Relaxed structures from a DFT study of these cases:
- N on O's site with added H near the interface of amorphous SiO2 on amorphous InGaZnO4
- N on O's site near the interface of amorphous SiO2 on amorphous InGaZnO4

They can include metastable forms and reference structures, such as a clean host or a free molecule. Learned potentials proposed many of the starting structures, and made any amorphous part.

A periodic cell (Ga20HIn20NO149Si35Zn20, charge +4), relaxed in HSE06:
246
Lattice="11 0 0 0 11 0 0 0 26.3236" pbc="T T T"
O 6.805 4.571 0.058
O 7.473 9.936 0.148
Si 9.147 10.12 0.102
O 6.587 1.905 0.461
O 4.551 3.786 0.518
Zn 0.323 5.811 0.513
O 1.441 7.516 0.459
O 9.543 0.55 0.606
Zn 8.727 2.209 0.588
Ga 6.147 0.159 0.712
O 2.184 2.475 0.657
O 1.966 10.372 0.75
In 5.258 5.813 0.822
O 9.385 6.128 0.912
O 9.813 9.045 1.18
O 6.284 7.657 1.265
Ga 0.661 8.78 1.647
In 8.332 7.592 1.747
Zn 2.998 3.846 1.909
In 1.959 1.008 2.092
O 1.029 4.695 2.054
O 8.999 3.298 2.175
Zn 5.114 8.922 2.519
O 6.013 10.706 2.49
O 4.419 5.339 2.681
O 3.222 8.313 2.653
Ga 10.687 3.575 2.775
O 0.357 1.896 3.042
O 0.152 7.466 3.01
O 0.805 10.052 3.107
O 3.379 0.043 3.305
O 5.992 2.741 3.313
Zn 7.873 2.522 3.473
O 3.037 2.638 3.47
O 8.13 8.529 3.583
Zn 0.914 5.812 3.698
Ga 5.647 4.468 3.802
Zn 3.899 6.877 3.761
Ga 2.493 9.546 3.774
Zn 7.46 10.326 3.78
In 4.948 1.123 4.036
O 7.107 5.58 3.968
O 8.624 0.879 4.243
In 10.668 0.459 4.304
O 10.523 4.459 4.453
In 9.953 8.096 4.544
O 5.255 8.161 4.455
O 2.473 6.134 4.869
Zn 6.919 7.33 4.996
Ga 2.435 2.287 5.159
In 8.645 4.904 5.293
O 6.276 10.907 5.281
O 4.832 4.569 5.471
O 1.266 0.91 5.583
O 7.491 3.211 5.648
O 2.462 9.176 5.575
O 9.937 9.934 5.579
O 8.709 6.924 5.794
O 3.988 1.566 5.893
O 0.197 7.41 6.094
Ga 1.978 7.498 6.101
Zn 5.172 9.345 6.054
In 7.797 1.134 6.275
O 1.895 3.653 6.341
H 10.526 9.694 6.3
Ga 3.225 5.03 6.354
Zn 10.972 3.547 6.798
Ga 5.824 3.72 6.814
O 6.338 8.053 7.091
In 2.078 10.729 7.107
N 9.758 1.873 7.259
O 9.601 4.93 7.342
O 2.875 6.591 7.384
Ga 9.978 6.877 7.399
O 6.131 2.004 7.503
O 4.194 10.202 7.545
Ga 4.552 1.043 7.659
O 4.081 4.121 7.846
O 6.756 5.028 7.756
O 10.593 0.915 7.899
O 7.691 10.902 8.022
O 9.225 8.433 8.117
Ga 7.508 9.038 8.097
O 2.779 1.406 8.379
O 9.019 2.399 8.397
Zn 5.727 6.62 8.414
O 1.173 9.468 8.448
Ga 2.611 3.263 8.536
Ga 8.155 4.122 8.597
Zn 10.177 10.05 8.615
O 0.291 6.59 8.79
O 0.778 3.637 8.87
Ga 6.999 1.155 9.33
In 2.233 7.248 9.349
O 4.372 7.645 9.441
O 5.137 0.722 9.575
Zn 10.845 2.031 9.57
Ga 10.816 5.09 9.653
In 4.831 9.618 9.726
O 7.038 3.029 9.831
O 6.819 8.964 9.815
O 8.975 5.067 9.975
O 3.359 3.196 10.332
Zn 5.299 3.792 10.403
Zn 1.148 9.878 10.408
O 6.063 5.715 10.533
O 10.04 10.173 10.597
In 3.142 1.161 10.712
O 3.1 5.901 10.701
O 1.012 0.91 10.778
O 3.181 10.127 10.928
O 7.692 0.583 10.973
O 1.452 8.131 11.209
Ga 7.807 5.794 11.292
Ga 4.643 6.684 11.277
In 8.159 9.496 11.32
O 9.867 2.4 11.353
O 0.509 5.049 11.354
Zn 2.396 4.387 11.548
Ga 10.43 0.654 11.767
O 8.495 7.386 11.796
In 7.773 2.474 11.882
O 4.837 8.319 12.142
O 5.614 2.746 12.18
In 0.447 6.877 12.548
Zn 10.541 3.854 12.567
O 7.668 4.49 12.59
O 3.275 1.494 12.812
In 2.863 9.003 12.819
O 4.546 5.666 13.091
Si 4.842 1.759 13.286
O 7.455 9.486 13.346
O 9.923 10.862 13.288
O 5.682 0.435 13.471
O 2.302 4.382 13.51
O 10.269 5.502 13.628
O 2.307 7.008 13.582
O 10.413 8.293 13.654
Ga 5.779 8.753 13.688
O 1.381 10.076 13.72
Zn 8.543 7.753 13.755
O 0.056 2.538 13.925
In 5.976 4.318 13.909
O 8.367 1.964 13.955
Si 3.169 5.703 14.003
Si 10.857 9.792 14.108
Zn 7.453 0.251 14.24
In 2.231 2.492 14.403
O 6.638 7.286 14.437
O 4.631 2.783 14.519
O 4.202 9.191 14.584
Si 9.684 2.413 14.844
Si 9.886 5.359 15.2
O 9.323 3.876 15.428
O 8.744 6.492 15.52
O 3.539 5.616 15.559
O 6.566 4.96 15.697
O 10.335 9.902 15.65
Si 7.101 6.442 15.767
O 9.977 1.442 16.077
O 0.179 5.622 16.096
Si 4.176 9.737 16.144
O 5.502 10.662 16.213
O 2.003 2.05 16.28
O 7.942 10.92 16.377
O 2.859 10.566 16.519
Si 9.59 10.971 16.598
O 4.388 3.712 17.141
Si 3.626 5.114 17.117
O 6.724 7.234 17.101
O 4.406 8.514 17.145
Si 6.569 0.248 17.268
Si 2.504 0.955 17.329
O 6.329 1.833 17.423
O 2.121 4.971 17.68
Si 0.603 5.524 17.653
Si 5.355 7.476 17.941
Si 4.987 2.534 18.047
O 4.482 6.132 18.027
O 3.854 1.381 18.127
O 9.931 10.757 18.137
O 0.553 7.028 18.241
O 1.334 0.74 18.408
O 10.571 4.573 18.458
O 6.53 10.514 18.688
Si 10.879 0.684 19.093
O 10.081 2.088 19.203
O 5.85 8.073 19.358
O 5.393 3.114 19.494
O 2.578 8.148 19.561
Si 10.306 3.595 19.726
Si 1.143 7.407 19.689
Si 5.907 9.616 19.89
O 4.367 9.962 20.257
O 3.089 3.975 20.401
O 0.052 0.027 20.542
O 1.351 6.027 20.489
O 0.154 8.395 20.494
O 0.613 3.523 20.652
Si 4.661 3.874 20.705
O 9.084 4.15 20.668
Si 3.301 8.886 20.814
O 5.175 5.399 20.883
Si 1.744 4.574 21.038
O 6.757 9.848 21.223
Si 0.554 9.724 21.34
O 2.152 9.686 21.621
O 3.986 7.722 21.73
O 4.885 3.059 22.077
Si 4.925 6.457 22.072
Si 8.765 4.021 22.249
O 6.393 6.995 22.444
O 7.475 3.103 22.487
O 1.864 4.73 22.634
Si 6.753 10.43 22.744
O 10.831 9.726 22.768
O 6.07 0.886 22.851
Si 6.074 2.476 22.986
O 10.085 3.458 22.988
O 8.818 8.056 22.95
O 8.452 5.44 23.076
O 8.329 10.642 23.096
O 4.278 5.63 23.34
Si 7.745 6.916 23.266
Si 9.405 9.497 23.433
Si 2.842 5.048 23.85
O 6.036 9.434 23.768
O 5.779 2.917 24.525
Si 10.468 3.433 24.556
O 2.901 3.662 24.711
O 2.222 6.282 24.731
O 0.634 2.359 24.841
O 7.404 6.944 24.883
O 2.736 9.058 25
O 9.654 9.523 25.028
O 2.855 0.875 25.059
O 10.764 4.925 25.168
O 9.026 3.155 25.296
Si 2.173 2.349 25.356
In 5.968 8.507 25.522
In 8.599 5.252 25.555
Si 2.635 7.556 25.629
Si 3.03 10.441 25.825
Si 5.878 3.229 26.091
O 4.204 7.259 26.065
O 4.636 10.306 26.318

A periodic cell (Ga20HIn20NO149Si35Zn20, charge +3, net moment 1 μB), relaxed in HSE06:
246
Lattice="11 0 0 0 11 0 0 0 26.3236" pbc="T T T"
O 6.863 4.567 0.075
Si 9.279 10.091 0.098
O 7.592 10.003 0.208
Zn 8.867 2.144 0.409
O 9.767 0.541 0.469
O 6.701 1.927 0.466
Zn 0.425 5.829 0.477
O 1.517 7.522 0.524
O 4.611 3.784 0.552
Ga 6.206 0.18 0.672
O 2.096 2.557 0.673
O 2.093 10.469 0.815
In 5.347 5.832 0.873
O 9.538 6.083 1
O 6.624 7.471 1.076
O 9.951 9.05 1.178
Zn 2.979 3.904 1.909
In 8.567 7.593 1.883
Ga 0.811 8.734 1.866
O 9.068 3.314 1.964
In 1.849 1.062 2.118
O 1.018 4.789 2.141
O 5.899 10.876 2.454
O 4.275 5.462 2.652
Zn 4.509 9.473 2.712
Ga 10.644 3.669 2.77
O 2.617 8.498 2.853
Zn 7.733 2.622 3.071
O 0.64 10.279 3.107
O 5.892 2.94 3.211
O 10.862 7.606 3.175
O 0.375 2.058 3.262
O 3.031 2.562 3.394
O 3.373 10.986 3.405
Zn 3.63 7.023 3.649
O 8.033 8.642 3.593
Zn 7.359 10.426 3.696
Ga 5.517 4.623 3.812
Zn 0.683 5.962 3.755
O 6.973 5.742 3.851
O 8.41 1.088 4.036
In 4.883 1.314 3.984
Ga 2.135 9.848 4.116
In 10.447 0.577 4.343
O 5.01 8.314 4.311
O 10.303 4.542 4.45
Zn 6.774 7.519 4.798
In 9.794 8.421 4.811
O 2.317 6.192 4.853
Ga 2.323 2.241 5.094
O 6.137 0 5.201
In 8.398 5.033 5.264
O 1.347 0.706 5.474
O 4.727 4.725 5.47
O 7.219 3.375 5.639
O 9.675 10.256 5.68
O 8.529 7.026 5.798
O 2.317 9.168 5.776
O 3.962 1.761 5.856
Zn 5.045 9.45 5.973
In 7.646 1.218 6.128
O 1.716 3.678 6.104
O 0.062 7.385 6.147
Ga 1.844 7.464 6.171
Ga 3.065 5.002 6.285
Zn 10.806 3.734 6.391
Ga 5.683 3.766 6.801
N 9.458 2.288 6.874
O 6.256 8.196 6.972
H 10.324 0.377 7.284
O 9.437 4.977 7.299
In 1.896 10.676 7.278
O 2.786 6.521 7.39
Ga 9.846 6.815 7.42
O 6.036 2.047 7.511
O 4.118 10.261 7.516
Ga 4.447 1.103 7.587
O 3.909 4.067 7.761
O 6.613 5.061 7.814
O 7.597 10.987 7.909
Ga 7.482 9.14 7.986
O 10.91 0.314 8.058
O 9.087 2.485 8.178
Zn 5.671 6.724 8.229
O 9.096 8.31 8.212
O 2.708 1.402 8.381
Ga 2.552 3.247 8.63
Ga 8.076 4.16 8.577
O 1.428 9.152 8.669
O 0.218 6.536 8.815
Zn 10.427 9.506 8.79
O 0.739 3.56 8.879
Ga 6.906 1.123 9.27
Zn 10.815 1.871 9.355
In 2.207 7.208 9.356
O 4.399 7.601 9.417
O 5.062 0.729 9.566
In 4.773 9.614 9.611
Ga 10.811 5.007 9.659
O 6.771 9.011 9.708
O 7.06 2.981 9.786
O 8.967 4.997 9.981
O 3.376 3.173 10.366
Zn 5.325 3.751 10.434
O 6.075 5.608 10.622
Zn 1.262 9.823 10.575
O 1.031 0.826 10.733
In 3.166 1.129 10.736
O 3.11 5.879 10.714
O 10.057 10.017 10.673
O 7.675 0.53 10.891
O 3.263 10.096 11.005
Ga 4.68 6.653 11.229
In 8.101 9.438 11.247
O 9.875 2.31 11.25
Ga 7.818 5.726 11.309
O 1.523 8.063 11.316
O 0.526 4.989 11.362
Zn 2.422 4.37 11.586
Ga 10.44 0.58 11.707
In 7.798 2.394 11.83
O 8.427 7.351 11.783
O 5.655 2.685 12.169
O 4.891 8.234 12.168
Zn 10.502 3.787 12.506
O 7.759 4.395 12.597
In 0.532 6.795 12.612
O 3.304 1.484 12.834
In 2.944 8.921 12.873
O 4.606 5.606 13.122
Si 4.88 1.73 13.301
O 7.498 9.465 13.317
O 10.024 10.87 13.303
O 5.701 0.396 13.49
O 2.35 4.346 13.55
O 10.297 5.443 13.63
O 10.457 8.258 13.629
O 2.372 6.951 13.665
Zn 8.605 7.732 13.724
Ga 5.856 8.674 13.684
O 1.457 10.01 13.75
O 8.402 1.912 13.94
O 0.083 2.515 13.885
In 6.057 4.272 13.912
Si 3.249 5.645 14.046
Si 10.917 9.753 14.092
Zn 7.476 0.211 14.234
In 2.227 2.447 14.4
O 4.71 2.759 14.531
O 6.759 7.256 14.466
O 4.304 9.118 14.615
Si 9.725 2.355 14.819
Si 9.954 5.29 15.209
O 9.38 3.81 15.438
O 3.632 5.571 15.599
O 8.842 6.431 15.575
O 10.384 9.833 15.636
O 6.643 4.922 15.703
Si 7.203 6.393 15.794
O 10.055 1.379 16.042
O 0.279 5.541 16.07
Si 4.276 9.683 16.162
O 5.584 10.629 16.24
O 2.078 1.991 16.284
O 8.014 10.883 16.392
O 2.95 10.507 16.511
Si 9.662 10.915 16.582
O 6.817 7.179 17.131
O 4.471 3.67 17.178
Si 3.716 5.075 17.151
O 4.509 8.474 17.178
Si 6.652 0.209 17.297
Si 2.595 0.892 17.321
O 6.414 1.793 17.467
Si 0.685 5.481 17.636
O 2.207 4.944 17.707
Si 5.453 7.43 17.973
O 3.935 1.327 18.127
Si 5.062 2.487 18.079
O 4.572 6.091 18.065
O 10.024 10.692 18.115
O 0.603 6.989 18.217
O 1.441 0.638 18.407
O 10.652 4.527 18.427
O 6.62 10.471 18.716
Si 10.977 0.614 19.068
O 10.217 2.033 19.131
O 5.947 8.034 19.388
O 5.437 3.061 19.536
O 2.617 8.127 19.527
Si 10.392 3.533 19.681
Si 1.185 7.382 19.668
Si 5.975 9.581 19.915
O 4.421 9.92 20.225
O 3.15 3.974 20.448
O 1.398 6.012 20.479
O 0.202 8.37 20.479
O 0.112 10.992 20.535
O 0.675 3.513 20.646
O 9.109 4.007 20.562
Si 4.72 3.842 20.745
Si 3.35 8.851 20.784
O 5.268 5.357 20.913
Si 1.792 4.572 21.061
Si 0.612 9.691 21.339
O 6.778 9.832 21.271
O 2.212 9.653 21.602
O 4.025 7.68 21.69
O 4.932 3.02 22.112
Si 4.989 6.444 22.074
Si 8.806 3.983 22.151
O 6.43 7.036 22.443
O 7.529 3.065 22.479
O 1.903 4.768 22.656
O 8.521 5.456 22.79
O 8.876 8.066 22.833
O 10.904 9.709 22.773
Si 6.826 10.413 22.794
O 6.127 0.861 22.912
O 10.146 3.482 22.906
Si 6.135 2.455 23.018
O 8.413 10.644 23.084
Si 7.848 6.88 23.151
O 4.332 5.635 23.345
Si 9.463 9.467 23.41
Si 2.887 5.099 23.875
O 6.16 9.422 23.859
O 5.834 2.913 24.549
Si 10.518 3.502 24.473
O 0.674 2.417 24.775
O 2.933 3.726 24.754
O 2.31 6.354 24.752
O 7.586 6.858 24.771
O 9.655 9.417 25.009
O 2.902 0.95 25.091
O 10.819 4.98 25.115
O 2.764 9.115 25.063
O 9.069 3.22 25.198
Si 2.184 2.408 25.372
In 6.213 8.433 25.58
In 8.669 5.28 25.668
Si 2.712 7.61 25.695
Si 3.101 10.511 25.857
Si 5.939 3.241 26.116
O 4.266 7.327 26.175
O 4.697 10.351 26.32

A periodic cell (Ga20HIn20NO149Si35Zn20, charge +3, net moment 1 μB), relaxed in HSE06:
246
Lattice="11 0 0 0 11 0 0 0 26.3236" pbc="T T T"
O 6.861 4.568 0.081
Si 9.267 10.105 0.107
O 4.647 10.352 0.053
O 7.578 10.006 0.216
O 6.668 1.927 0.443
Zn 8.817 2.154 0.437
O 9.736 0.556 0.497
O 4.597 3.813 0.544
Zn 0.434 5.844 0.454
O 1.54 7.518 0.534
O 2.108 2.56 0.65
Ga 6.183 0.183 0.665
O 2.024 10.45 0.803
In 5.362 5.843 0.893
O 9.55 6.071 1.012
O 6.655 7.47 1.086
O 9.957 9.055 1.17
Zn 2.982 3.919 1.892
In 8.595 7.599 1.892
Ga 0.841 8.766 1.854
O 9.027 3.314 1.999
In 1.853 1.081 2.087
O 1.024 4.798 2.113
O 5.897 10.888 2.453
Ga 10.623 3.711 2.74
O 4.277 5.489 2.66
Zn 4.481 9.491 2.69
O 2.603 8.542 2.876
O 0.595 10.276 3.124
O 0.379 2.099 3.194
Zn 7.736 2.642 3.176
O 5.885 2.955 3.185
O 10.876 7.594 3.154
O 3.361 0.017 3.351
O 3.037 2.585 3.376
O 8.09 8.672 3.621
Zn 0.721 5.954 3.729
Zn 3.629 7.059 3.655
Zn 7.33 10.422 3.687
Ga 5.518 4.635 3.813
O 6.971 5.76 3.87
In 4.879 1.328 3.963
O 8.434 1.053 4.068
Ga 2.114 9.933 4.146
In 10.461 0.647 4.289
O 5.027 8.34 4.296
O 10.301 4.566 4.431
Zn 6.777 7.529 4.823
In 9.829 8.341 4.799
O 2.314 6.215 4.854
Ga 2.333 2.243 5.07
O 6.137 0.011 5.194
In 8.399 5.037 5.282
O 1.376 0.668 5.364
O 4.713 4.725 5.464
O 7.198 3.373 5.576
O 9.722 10.25 5.684
O 3.958 1.748 5.84
O 8.541 7.032 5.807
O 2.339 9.181 5.775
Zn 5.042 9.451 5.976
O 1.703 3.676 6.059
In 7.608 1.243 6.158
O 0.075 7.449 6.209
Ga 1.864 7.483 6.188
Ga 3.049 4.997 6.278
Zn 10.803 3.72 6.391
H 10.144 10.537 6.546
N 9.436 2.281 6.845
Ga 5.667 3.767 6.789
O 6.255 8.177 6.969
O 9.435 4.966 7.285
In 1.877 10.653 7.3
O 2.789 6.506 7.389
O 6.023 2.058 7.496
Ga 9.873 6.798 7.473
O 4.12 10.255 7.517
Ga 4.444 1.094 7.586
O 3.898 4.061 7.749
O 6.628 5.037 7.796
O 10.925 0.184 7.859
O 7.561 10.966 7.907
Ga 7.469 9.113 8.012
O 9.104 2.46 8.166
Zn 5.672 6.693 8.239
O 9.102 8.309 8.216
O 2.713 1.401 8.37
Ga 8.075 4.117 8.589
Ga 2.566 3.242 8.652
O 1.463 9.079 8.689
O 0.223 6.451 8.83
Zn 10.425 9.557 8.769
O 0.738 3.496 8.853
Zn 10.934 1.68 9.095
Ga 6.907 1.085 9.304
In 2.2 7.173 9.371
O 4.408 7.577 9.422
O 5.059 0.715 9.562
In 4.755 9.595 9.615
Ga 10.809 4.917 9.678
O 6.762 9.003 9.726
O 7.056 2.948 9.787
O 8.96 4.976 9.979
O 3.382 3.155 10.378
Zn 5.334 3.727 10.457
O 6.076 5.591 10.611
Zn 1.246 9.791 10.565
O 1.017 0.812 10.677
In 3.15 1.111 10.744
O 3.118 5.852 10.717
O 10.052 10.01 10.658
O 7.681 0.51 10.915
O 3.254 10.083 11.012
Ga 4.683 6.637 11.232
O 9.851 2.335 11.3
Ga 7.814 5.707 11.314
O 1.524 8.042 11.335
In 8.112 9.419 11.261
O 0.538 4.956 11.371
Zn 2.432 4.351 11.609
Ga 10.416 0.604 11.653
O 8.421 7.333 11.791
In 7.805 2.385 11.855
O 5.656 2.655 12.172
O 4.883 8.218 12.176
Zn 10.514 3.76 12.525
O 7.731 4.392 12.611
In 0.525 6.777 12.618
O 3.297 1.478 12.841
In 2.934 8.904 12.882
O 4.603 5.587 13.126
Si 4.876 1.711 13.306
O 7.497 9.452 13.326
O 10.035 10.875 13.261
O 5.687 0.371 13.499
O 2.354 4.327 13.569
O 10.289 5.428 13.632
O 10.451 8.258 13.614
O 2.366 6.932 13.675
Zn 8.602 7.721 13.734
Ga 5.849 8.667 13.688
O 1.458 10.006 13.759
O 0.085 2.511 13.93
In 6.051 4.261 13.936
O 8.391 1.9 13.975
Si 3.249 5.632 14.055
Si 10.909 9.76 14.068
Zn 7.469 0.199 14.238
In 2.218 2.426 14.416
O 4.717 2.738 14.539
O 6.749 7.248 14.477
O 4.298 9.105 14.625
Si 9.718 2.35 14.846
Si 9.947 5.284 15.213
O 9.367 3.809 15.454
O 3.642 5.569 15.606
O 8.838 6.43 15.574
O 10.364 9.842 15.611
O 6.638 4.92 15.724
Si 7.199 6.391 15.803
O 10.047 1.38 16.074
O 0.275 5.537 16.071
Si 4.274 9.671 16.17
O 2.083 1.982 16.304
O 5.581 10.619 16.252
O 8.01 10.87 16.41
O 2.95 10.496 16.525
Si 9.658 10.906 16.585
O 6.823 7.18 17.142
O 4.46 3.661 17.183
Si 3.719 5.073 17.158
O 4.507 8.464 17.19
Si 6.649 0.202 17.307
Si 2.599 0.88 17.337
O 6.413 1.788 17.473
Si 0.681 5.481 17.636
O 2.207 4.957 17.711
Si 5.457 7.424 17.983
O 3.941 1.317 18.141
Si 5.061 2.482 18.082
O 4.582 6.081 18.076
O 10.038 10.669 18.114
O 0.582 6.987 18.219
O 1.45 0.624 18.427
O 10.657 4.516 18.427
O 6.613 10.472 18.731
Si 10.979 0.602 19.069
O 10.22 2.022 19.127
O 5.945 8.031 19.4
O 5.435 3.067 19.537
O 2.598 8.118 19.531
Si 10.396 3.52 19.678
Si 1.162 7.381 19.67
Si 5.962 9.58 19.923
O 4.404 9.913 20.22
O 3.149 4.006 20.443
O 1.364 6.011 20.484
O 0.184 8.372 20.484
O 0.102 10.991 20.543
O 0.677 3.503 20.649
O 9.11 3.994 20.555
Si 4.718 3.853 20.74
Si 3.336 8.843 20.783
O 5.286 5.361 20.918
Si 1.783 4.577 21.06
Si 0.601 9.691 21.344
O 6.749 9.832 21.289
O 2.2 9.644 21.607
O 4.016 7.674 21.689
O 4.915 3.024 22.106
Si 8.797 3.984 22.141
Si 4.989 6.447 22.075
O 7.513 3.077 22.473
O 6.42 7.052 22.463
O 1.896 4.776 22.656
O 8.518 5.465 22.762
O 8.867 8.079 22.84
O 10.897 9.716 22.781
Si 6.811 10.425 22.805
O 6.113 0.873 22.922
O 10.126 3.478 22.911
Si 6.119 2.469 23.014
Si 7.85 6.882 23.146
O 8.4 10.655 23.079
O 4.331 5.631 23.341
Si 9.451 9.482 23.411
Si 2.891 5.085 23.87
O 6.149 9.449 23.889
O 5.818 2.943 24.54
Si 10.504 3.497 24.476
O 2.94 3.696 24.724
O 0.663 2.413 24.769
O 2.325 6.324 24.778
O 7.598 6.851 24.77
O 9.64 9.443 25.011
O 2.875 0.925 25.087
O 10.81 4.98 25.107
O 2.761 9.097 25.062
O 9.065 3.217 25.218
Si 2.177 2.396 25.351
In 6.241 8.418 25.582
In 8.669 5.277 25.682
Si 2.73 7.595 25.701
Si 3.068 10.493 25.863
Si 5.922 3.254 26.109
O 4.289 7.331 26.177

A periodic cell (Ga20HIn20NO149Si35Zn20, charge +2), relaxed in HSE06:
246
Lattice="11 0 0 0 11 0 0 0 26.3236" pbc="T T T"
O 4.693 10.319 0.038
Si 9.273 10.095 0.077
O 7.584 9.981 0.172
O 6.694 1.921 0.425
O 9.723 0.544 0.486
Zn 8.844 2.165 0.499
Zn 0.408 5.796 0.54
O 1.499 7.494 0.48
O 4.625 3.774 0.558
Ga 6.223 0.178 0.671
O 2.149 2.537 0.706
O 2.062 10.448 0.814
In 5.347 5.813 0.884
O 9.505 6.075 0.967
O 6.578 7.488 1.105
O 9.952 9.038 1.144
In 8.545 7.592 1.845
Ga 0.816 8.71 1.816
Zn 2.982 3.893 1.966
O 9.042 3.316 2.056
In 1.882 1.04 2.154
O 1.033 4.777 2.19
O 5.951 10.856 2.451
Zn 4.582 9.421 2.647
O 4.294 5.424 2.674
O 2.717 8.423 2.743
Ga 10.653 3.663 2.816
O 10.934 7.547 3.119
O 0.685 10.21 3.145
O 0.352 2.009 3.203
Zn 7.777 2.583 3.225
O 5.918 2.877 3.231
O 3.039 2.529 3.448
O 3.4 10.939 3.375
O 8.104 8.62 3.59
Zn 3.669 6.991 3.728
Zn 7.378 10.381 3.711
Ga 5.536 4.569 3.824
O 6.98 5.705 3.891
Zn 0.782 5.954 3.878
In 4.888 1.264 4.018
Ga 2.229 9.686 4.024
O 8.498 0.993 4.099
O 5.064 8.313 4.284
In 10.539 0.539 4.393
O 10.312 4.548 4.471
Zn 6.806 7.5 4.82
In 9.882 8.297 4.763
O 2.364 6.289 4.96
Ga 2.372 2.26 5.181
O 6.18 10.971 5.21
In 8.399 5.026 5.319
O 4.724 4.638 5.466
O 1.272 0.843 5.615
O 7.232 3.317 5.638
O 2.402 9.22 5.731
O 9.868 10.109 5.728
O 8.558 7.035 5.803
O 4.002 1.71 5.911
Zn 5.025 9.411 5.971
In 7.681 1.233 6.134
O 1.725 3.734 6.085
O 0.141 7.288 6.133
Ga 3.072 5.039 6.278
Zn 10.815 3.751 6.374
Ga 1.877 7.651 6.532
N 9.625 2.154 6.845
Ga 5.647 3.676 6.817
O 6.218 8.079 6.94
H 10.321 1.433 7.05
O 9.447 4.975 7.276
In 1.938 10.688 7.317
O 3.012 6.513 7.428
O 6.099 1.936 7.533
Ga 9.945 6.828 7.476
O 4.183 10.191 7.542
Ga 4.497 1.004 7.671
Zn 9.845 10.159 7.695
O 3.916 4.002 7.756
O 6.599 4.99 7.78
O 7.794 10.843 7.848
Ga 7.422 8.95 8.008
O 9.083 2.431 8.176
Zn 5.505 6.596 8.15
O 9.171 8.371 8.204
O 1.623 8.796 8.264
O 0.206 0.229 8.473
O 2.799 1.342 8.455
Ga 8.09 4.097 8.528
Ga 2.614 3.166 8.705
O 0.323 6.393 8.765
O 0.791 3.438 8.947
Ga 6.968 1.063 9.234
Zn 10.627 1.834 9.405
In 2.315 7.065 9.412
O 4.475 7.527 9.486
O 5.158 0.602 9.612
Ga 10.857 4.905 9.651
O 6.851 8.957 9.746
O 7.083 2.943 9.762
In 4.787 9.525 9.764
O 9.012 4.918 9.919
Zn 0.949 9.572 10.026
O 3.486 3.093 10.413
Zn 5.398 3.705 10.527
O 6.162 5.581 10.712
O 3.213 5.76 10.737
O 7.835 0.48 10.754
O 2.96 10.068 10.769
In 3.226 1.082 10.919
O 10.38 10.218 10.909
In 8.429 9.427 11.053
O 9.947 2.263 11.249
O 1.429 8.004 11.19
Ga 7.94 5.694 11.274
Ga 4.743 6.6 11.343
O 0.518 4.963 11.367
Zn 2.389 4.277 11.569
O 8.804 7.243 11.686
In 7.893 2.331 11.753
O 1.377 1.499 11.911
Ga 10.735 0.686 11.999
O 5.802 2.437 12.14
O 4.826 8.365 12.058
Zn 10.467 3.804 12.527
O 7.865 4.345 12.549
In 0.373 6.816 12.519
In 2.794 8.88 12.753
O 3.672 1.163 12.995
O 7.663 9.398 12.998
O 4.653 5.545 13.109
Si 5.203 1.508 13.401
O 5.97 0.089 13.512
O 2.47 4.129 13.5
O 2.327 6.81 13.473
Ga 5.827 9.081 13.531
O 9.98 10.922 13.504
Zn 8.569 7.751 13.624
O 10.265 5.451 13.651
O 10.465 8.273 13.729
O 1.413 10.053 13.765
O 8.307 1.964 13.942
In 6.198 4.187 13.9
Zn 7.905 0.06 14.028
In 1.99 2.05 13.962
O 10.887 2.581 13.969
Si 3.223 5.53 13.954
Si 10.903 9.753 14.213
O 6.667 7.612 14.442
O 4.163 9.176 14.495
O 5.312 2.507 14.63
Si 9.555 2.442 14.898
Si 9.825 5.364 15.205
O 8.72 6.552 15.447
O 9.178 3.91 15.476
O 3.509 5.584 15.53
O 6.476 5.183 15.59
Si 7.068 6.635 15.683
O 10.421 9.884 15.768
O 2.155 1.924 15.927
O 9.86 1.447 16.121
O 0.115 5.597 16.117
Si 4.136 9.64 16.069
O 5.456 10.564 16.219
O 7.948 10.784 16.373
O 2.816 10.444 16.492
Si 9.573 10.944 16.643
Si 2.505 0.926 17.116
O 4.43 3.671 17.065
Si 3.645 5.06 17.057
O 6.735 7.307 17.1
O 4.337 8.406 17.071
Si 6.558 0.152 17.221
O 6.336 1.738 17.41
Si 0.628 5.481 17.637
O 2.14 4.914 17.652
Si 5.329 7.44 17.9
O 3.808 1.355 17.996
Si 4.98 2.467 17.963
O 4.511 6.06 17.994
O 1.275 0.845 18.159
O 0.596 6.983 18.241
O 9.906 10.75 18.19
O 10.611 4.541 18.474
O 6.534 10.453 18.672
Si 10.941 0.69 19.03
O 10.12 2.064 19.235
O 5.782 8.038 19.339
O 5.348 3.039 19.436
O 2.611 8.108 19.56
Si 10.351 3.569 19.737
Si 1.169 7.383 19.686
Si 5.901 9.576 19.875
O 4.369 9.945 20.268
O 0.289 0.034 20.45
O 3.122 3.998 20.429
O 1.357 6.029 20.534
O 0.183 8.4 20.461
O 9.101 4.087 20.649
O 0.652 3.521 20.676
Si 4.698 3.827 20.671
Si 3.345 8.825 20.817
O 5.27 5.334 20.864
Si 1.775 4.578 21.071
O 6.736 9.789 21.229
Si 0.627 9.718 21.306
O 4.051 7.655 21.704
O 2.201 9.586 21.668
O 4.942 3.001 22.036
Si 5.009 6.403 22.046
Si 8.809 3.973 22.233
O 6.465 6.97 22.411
O 7.526 3.049 22.516
O 1.911 4.728 22.668
O 10.845 9.795 22.699
O 8.894 8.047 22.84
Si 6.766 10.378 22.751
O 6.085 0.837 22.865
Si 6.106 2.433 22.986
O 10.149 3.44 22.962
O 8.533 5.42 22.969
O 8.347 10.617 23.058
Si 7.849 6.884 23.188
O 4.357 5.585 23.317
Si 9.44 9.484 23.379
O 6.1 9.39 23.822
Si 2.909 5.073 23.866
O 5.778 2.881 24.517
Si 10.54 3.467 24.529
O 2.333 6.347 24.708
O 0.701 2.386 24.823
O 2.95 3.712 24.768
O 7.566 6.917 24.801
O 9.676 9.466 24.974
O 2.93 0.934 25.117
O 10.851 4.95 25.149
O 2.773 9.101 25.066
O 9.095 3.196 25.258
Si 2.216 2.395 25.405
In 8.672 5.277 25.612
In 6.162 8.44 25.579
Si 2.711 7.585 25.675
Si 3.097 10.489 25.877
Si 5.929 3.233 26.078
O 4.262 7.298 26.163
O 6.85 4.572 26.316
